First-principles data

r2SCAN+rVV10 predicts that the reaction Ru(tmm)(CO)3 → Ru(tmm)(CO)2* + CO* (Ru(tmm)(CO)3 = tricarbonyl(trimethylenemethane)ruthenium) at a full inhibitor layer of 1-hexene (bound by BuCHCH2 → C6H11* + ½ H2; 2.7 per nm²), less one molecule per cell, on clean (111) surface of copper (in-plane cell area 1.48 nm²) (remark: an unconfirmed saddle; the inhibitors move aside, over an unknown barrier) has a length of the reacting Ru–C bond in the transition-state structure of 2.30 angstrom and a length of the reacting C–Cu bond in the transition-state structure of 1.89 angstrom.
r2SCAN+rVV10 gives the reaction Ru(tmm)(CO)3 → Ru(tmm)(CO)2* + CO* (Ru(tmm)(CO)3 = tricarbonyl(trimethylenemethane)ruthenium) at a full inhibitor layer of 1,3-dimethylimidazol-2-ylidene (bound by IMe → C5H7N2* + ½ H2; 3.4 per nm²) on bare TiN(100) (1.78 nm² cell) (remark: an unconfirmed saddle; its electronic state is in doubt) a length of the reacting Ru–C bond in the transition-state structure of 3.08 angstrom and a length of the reacting C–Ti bond in the transition-state structure of 2.84 angstrom.